Computed values

Within transition-state theory on RPBE//r²SCAN+rVV10, the reaction O-AlMeCl* + N2O → O-AlCl(OMe)* + N2 (oxidant's insertion; following O-H* + AlMe2Cl → O-AlMeCl* + CH4; the grafted Al is bonded to one O and one OH of the surface) on α-cristobalite SiO2(101) slab with 4.9 single Si–OH groups per square nanometer of surface (A_cell = 1.63 nm²) (remark: not checked against measurements) is found to have a log10 of the pseudo-first-order rate constant (s⁻¹) for reaction of a free site with the gas at 1 Torr and 100 °C of -23.7, a log10 of the pseudo-first-order rate constant (s⁻¹) for reaction of a free site with the gas at 1 Torr and 200 °C of -18.1, a log10 of the pseudo-first-order rate constant (s⁻¹) for reaction of a free site with the gas at 1 Torr and 300 °C of -14.5 and a log10 of the pseudo-first-order rate constant (s⁻¹) for reaction of a free site with the gas at 1 Torr and 400 °C of -11.9.